DFT results

According to r2SCAN0, polar orthorhombic HfO$_2$ (Pca2$_1$) (-3% uniaxial strain along [001]) has a calculated band gap E$_g$ of 7.28 eV. Measurements on HfO2 (phase not stated) find a band gap of 6.0 eV (gate dielectric).
At the r2SCAN+rVV10 level, O$_5$SSbScZn$_2$ (P1) shows an effective mass of electrons of 0.32 m₀.